BPd$_{6}$Zn$_{2}$ (111) surface (space group Fm$\bar{3}$m), 9.1-Å-thick slab / WC (remark: doubtful) / DOS near E$_{F}$ (about ±0.2 eV) 0.243 states/eV per atom
Zr2VN2 (space group C2/m) / r2SCAN+SOC / DOS near E$_{F}$ (about ±0.2 eV) 0.392 states/eV per atom
HfPV$_{2}$ (110) surface (space group Cmcm), 12.6-Å-thick slab / r2SCAN+D3(BJ)-ATM (remark: doubtful: it includes the strain energy of another functional's geometry) / surface energy σ 3.06 J/m2
Li$_{2}$Tl (space group Cmcm), Ag$_{\mathrm{Tl}}$, 1/12 substitution / r²SCAN / DOS near E$_{F}$ (about ±0.4 eV) 0.280 states/eV per atom